DFT results

## Ca2Au3Ga4Al in No. 115, neutral O interstitial, 30 atoms/cell
DFT (PBEsol) results
electronic density of states near the Fermi level (within about 0.4 eV): 0.395 states/eV per atom

## HfTi2Ni2Si3 in No. 6, neutral Ni-on-Ti antisite defect (9-fold site), 32 atoms/cell
BEEF-vdW results
electronic density of states near the Fermi level (within about 0.4 eV): 0.788 states/eV per atom

## Mo2Si5C7 in R3m
rVV10 results
electronic density of states near the Fermi level (within about 0.4 eV): 0.267 states/eV per atom

## YZr2Pd9 in No. 123
MS-PBEl results
electronic density of states near the Fermi level (within about 0.4 eV): 0.192 states/eV per atom

## MnFe5Ni6 in No. 123, Co atom occupying a Ni lattice site (site 1 of 3), 16.7% Co substitution
hybrid DFT (HSE06) results
electronic density of states near the Fermi level (within about 0.4 eV): 0.333 states/eV per atom
spin polarization near the Fermi level: -35.92 %
net magnetic moment of the simulation cell (spin only): 25.93 Bohr magnetons
maximum atom-resolved spin moment: 3.958 Bohr magnetons

## NbPtCu in P-6m2, neutral Pt vacancy, 36-atom cell
DFT (PBEsol) results
electronic density of states near the Fermi level (within about 0.4 eV): 0.547 states/eV per atom

## Ba2Pt5Ga4 in No. 69, Al atom occupying a Ga lattice site, substituted fraction x = 1/12
DFT (r2SCAN) results
electronic density of states near the Fermi level (within about 0.4 eV): 0.372 states/eV per atom

## Cs2PdCuCl6 in I4/mmm
DFT-LDA results
electronic density of states near the Fermi level (within about 0.4 eV): 0.379 states/eV per atom

## Nb2V4MoMn in No. 65
optB86b-vdW results
electronic density of states near the Fermi level (within about 0.4 eV): 1.043 states/eV per atom

## Cr2B in I4/mcm, Te substituting for B, 1 in 8
HISS results
electronic density of states near the Fermi level (within about 0.4 eV): 0.390 states/eV per atom

## ScFe2SnO6 in R3, Bi substituting for Sn, 1 in 4
hybrid DFT (HSE06) results
electronic density of states near the Fermi level (within about 0.4 eV): 0.012 states/eV per atom
maximum atom-resolved spin moment: 4.119 Bohr magnetons

## MgZr3C2 in P63/mmc, neutral C interstitial, 36-atom cell
DFT (r2SCAN) results
electronic density of states near the Fermi level (within about 0.4 eV): 0.474 states/eV per atom